DFT results

Task: estimate the HSE06 result for a 2D sheet of H$_{3}$OCl.
Answer: EA 1.71 eV

Task: estimate the PBE result for Ge2Sb2Te5 (P-1) (remark: doubtful: it includes the strain energy of another functional's geometry).
Answer: ΔH$_{f}$ -0.05 eV atom⁻¹
When Ge2Sb2Te5 (layered tetradymite-like, P-3m1) is measured, the formation enthalpy is -96.16 kJ/mol (298 K, silver-saturated, extrapolated from 455-505 K, EMF of galvanic cells).

Task: estimate the PBEsol result for the (110) face of ReMoS$_{2}$Te$_{2}$ (Imm2) (10.0 Å thick film).
Answer: ionization potential 4.72 eV

Task: estimate the LDA result for the (010) surface of TiMo (Cmmm) (11.6 Å film) (remark: doubtful: it includes the strain energy of another functional's geometry).
Answer: specific surface energy 2.49 J m-2